We ran r2SCAN on Cu2TeSe3 in Cc and found that its electron mass (along b) is 0.47 m_e, its electron mass (at 6° from a) is 0.49 m_e and its electron mass (at 6° from the normal to the ab plane) is 0.87 m_e.

We ran r2SCAN+U on NbVMoO6 in C2/c and found that its electron mass (at 10° from [101]) is 0.57 m_e, its electron mass (at 21° from [10−1]) is 1.6 m_e and its electron mass (along b) is 3.0 m_e.

When SrAg₂ZrF₈ in Pmmm, #47 is calculated with r2SCAN, the electron mass (along b) is 0.57 m_e, the electron mass (along c) is 0.70 m_e and the electron mass (along a) is 0.71 m_e.

When CuNiFe₄O₈ in C2/m, #12 is calculated with r2SCAN+U, the electron mass (at 11° from a) is 1.8 m_e, the electron mass (along b) is 5.4 m_e and the electron mass (at 11° from the normal to the ab plane) is 12 m_e.

We ran r2SCAN+rVV10 on Cs₄NiAs₂ in R3̄m, #166 and found that its electron mass (in the ab plane) is 4.2 m_e and its electron mass (along c) is 1.8 m_e.

When Ba2EuNbO6 in C2/c is calculated with r2SCAN, the electron mass (at 7° from [101]) is 8.1 m_e, the electron mass (along b) is 8.8 m_e and the electron mass (at 6° from [10−1]) is 11 m_e.

When RaCo2(PO4)2 in R-3 is calculated with r2SCAN+U, the electron mass (in the ab plane) is 4.3 m_e.

We ran r2SCAN+rVV10 on Sr4Bi2S in I4/mmm and found that its electron mass (in the ab plane) is 0.12 m_e and its electron mass (along c) is 0.14 m_e.

We ran r2SCAN+rVV10 on Cs₂NaLi₃As₂ in Pm, #6 and found that its electron mass (at 12° from [101]) is 0.21 m_e, its electron mass (at 9° from [10−1]) is 0.25 m_e and its electron mass (along b) is 0.31 m_e.

We ran r2SCAN+rVV10 on Zn(H₂PO₄)₂·2H₂O in P2₁/c, #14 and found that its electron mass (along b) is 0.47 m_e, its electron mass (at 2° from c) is 0.49 m_e and its electron mass (at 2° from the normal to the bc plane) is 0.53 m_e.

When NaNdSiS₄ in P2₁/m, #11 is calculated with r2SCAN, the electron mass (along b) is 0.67 m_e, the electron mass (at 9° from a) is 1.0 m_e and the electron mass (at 9° from the normal to the ab plane) is 5.0 m_e.

When K₆TeO₆ in R3̄, #148 is calculated with r2SCAN, the electron mass (in the ab plane) is 0.50 m_e and the electron mass (along c) is 0.48 m_e.

We ran r2SCAN+rVV10 on CsTlSiSe₃ in P1̄, #2 and found that its electron mass (at 9° from [1−10]) is 0.73 m_e, its electron mass (at 21° from [110]) is 1.1 m_e and its electron mass (at 13° from c) is 1.6 m_e.

When Na₂PtSe₂ in Cmc2₁, #36 is calculated with r2SCAN, the electron mass (along a) is 0.25 m_e, the electron mass (along c) is 1.2 m_e and the electron mass (along b) is 4.9 m_e.

When CaZnOSe in Pca2₁, #29 is calculated with r2SCAN, the electron mass (along c) is 0.25 m_e, the electron mass (along b) is 0.25 m_e and the electron mass (along a) is 0.27 m_e.

When C₁₂H₁₉N₃O₃ in P2₁, #4 is calculated with r2SCAN+rVV10, the electron mass (along a) is 3.9 m_e and the electron mass (along b) is 4.7 m_e.